Simulation summary

At the HSE06 on r2SCAN geometries level, an O atom (bonded to 2 In, 1 Ga and 1 Zn at 1.93 to 2.34 Å) in a-InGaZnO4 at a low density of 5.53 g/cm³ (undefected host, quenched structure no. 7) (remark: such values missed their lab check; a learned potential made the glass) shows a ¹⁷O quadrupolar coupling constant C_Q of 1.35 MHz.